| crystal | symmetry | theory | mean Bader basin volume (Hf) [Å³] | mean Bader basin volume (Rh) [Å³] | mean Bader basin volume (Pt) [Å³] |
|---|---|---|---|---|---|
| Hf2RhPt | Pmc21 | r2SCAN | 13.5 | 21.9 | 23.9 |